Calculated properties

Formula; System; Functional; μ⊥(products adsorbed) − μ⊥(initial surface) per cell, positive toward the vacuum [e Å]
Si(110), with one H on each top Si atom; etch step (*Si)(*SiH)2SiH + NH3(g) → (*SiH)2SiH(NH2) + *SiH (NH3 breaking the Si-Si back bond), 1.25 nm² cell; r2SCAN+rVV10; 0.09